Calculated properties

At the HSE level, Pt_Pd in delafossite PdCoO2 [R-3m, No. 166] (14.3% Pt substitution) shows a density of electronic states g(E) within roughly 0.4 eV on either side of the Fermi level of 0.082 states/eV per atom.
According to LDA, W4Ru3Co [Fmmm, No. 69] has a computed energy band gap of 0.00 eV.
According to HSE, V_Se⁰ (site 1 of 2) in ordered CdS0.25Se0.75 [C2/m, No. 12] (32-atom simulation cell, with respect to the elemental phases) (remark: doubtful: it includes the strain energy of another functional's geometry) has an energy of formation of 2.20 eV.
At the r²SCAN level, the (100) surface of Pd5Au4Ag2 [P-1, No. 2] (film 9.5 angstroms in thickness) shows a density of electronic states g(E) within roughly 0.2 eV on either side of the Fermi level of 0.500 states/eV per atom.
According to GGA-PBEsol, the (001) surface of ordered CoSn0.5Ge0.5 [P21/c, No. 14] (film 10.7 angstroms in thickness) has a surface energy γ of 2.17 J/m2.
At the HSE level, the (101) surface of MgSc4Al5 [P4/mmm, No. 123] (film 6.2 angstroms in thickness) shows a density of electronic states g(E) within roughly 0.2 eV on either side of the Fermi level of 0.561 states/eV per atom.
According to LDA, the (100) surface of Mo2CoB2 [Immm, No. 71] (film 7.9 angstroms in thickness) (remark: doubtful: it includes the strain energy of another functional's geometry) has a surface energy γ of 4.39 J/m2.
According to HSE, the (010) surface of CaRhZn [Pnma, No. 62] (film 6.6 angstroms in thickness) has an electron work function of 3.30 eV.
At the r²SCAN level, a neutral Ba interstitial in Ba2Rh [P42/mnm] (24-atom cell) shows a greatest distance moved by any host atom of 0.682 angstrom.
At the HSE level, the (001) surface of Pd4Te [P-421c, No. 114] (film 5.7 angstroms in thickness) shows a computed energy band gap of 0.00 eV.
At the r²SCAN+D3(BJ) level, the (100) surface of ScHfIr2 [I4/mmm] (6.6 Å film) shows a density of electronic states g(E) within roughly 0.2 eV on either side of the Fermi level of 0.575 states/eV per atom.
At the HSEsol level, NbCoGe [F-43m, No. 216] shows a computed energy band gap of 1.65 eV.